Computed values

trigonal CuZnAl [P-3m1, #164] by DFT-r2SCAN => solar absorptance of a flat surface 19 %, plasmonic quality factor −ε_1/ε_2 at 250 nm 0.91, spectral reflectance at 250 nm 59 %, visible light transmittance of a film 10 nm thick 11 %, variation of reflectance R with polarisation at 250 nm 3 points, ratio of the two largest principal plasma energies (smaller/larger) 1
CaCu5-type SrCu5 by DFT-r2SCAN => solar absorptance of a flat surface 29 %, plasmonic quality factor −ε_1/ε_2 at 555 nm 0.81, spectral reflectance at 555 nm 62 %, visible light transmittance of a film 10 nm thick 39 %, variation of reflectance R with polarisation at 555 nm 19 points, ratio of the two largest principal plasma energies (smaller/larger) 0.65
filled Re3B-type V3PN by r2SCAN+rVV10 => solar absorptance of a flat surface 36 %, plasmonic quality factor −ε_1/ε_2 at 1550 nm 0.06, spectral reflectance at 1550 nm 74 %, variation of reflectance R with polarisation at 1550 nm 6 points
tetragonal SrPt2Al2 [P4/nmm, #129] by DFT-r2SCAN => solar absorptance of a flat surface 31 %, plasmonic quality factor −ε_1/ε_2 at 633 nm 0.84, spectral reflectance at 633 nm 69 %, visible light transmittance of a film 10 nm thick 34 %, variation of reflectance R with polarisation at 633 nm 8 points, avg. imaginary dielectric constant from band-to-band transitions (800–2500 nm) 42.3
tetragonal CaPo6Te2 [P4/nmm, #129] by DFT-r2SCAN => solar absorptance of a flat surface 12 %, plasmonic quality factor −ε_1/ε_2 at 350 nm 2.05, spectral reflectance at 350 nm 70 %, visible light transmittance of a film 10 nm thick 38 %, variation of reflectance R with polarisation at 350 nm 7 points, ratio of the two largest principal plasma energies (smaller/larger) 1
TiS2 [P-3m1], wavelength: 633, thickness: 10 by DFT-r2SCAN => solar absorptance of a flat surface 57 %, VLT of a 10 nm film 30 %, bandwidth of hyperbolic dispersion 0.00 eV
tetragonal BaZnSbP [P4/nmm, #129] by r2SCAN+rVV10 => solar absorptance of a flat surface 54 %, plasmonic quality factor −ε_1/ε_2 at 633 nm 0.00, spectral reflectance at 633 nm 37 %
orthorhombic ScPdGe [Pnma, #62] by DFT-r2SCAN => solar absorptance of a flat surface 49 %, plasmonic quality factor −ε_1/ε_2 at 633 nm 0.00, spectral reflectance at 633 nm 49 %